At the PET-OMAD-S (machine-learned potential) level, the (100) face of InPd (C2/m) (6.6 Å thick layer) shows a surface energy σ of 1.47 J/m2.
According to r²SCAN, the (110) face of FeF₂ (C2/m) (3.7 Å thick layer) (remark: not the ground state) has an E_vac − E_VBM of 4.92 eV.